First-principles data

When NaLiTa2O6 (Pmn21, orthorhombic) is calculated with r2SCAN, the volume is 11.3 Å³ per atom.
When CsLiCl2 (C2/c, monoclinic) is calculated with PBE, the volume is 31.5 Å³ per atom.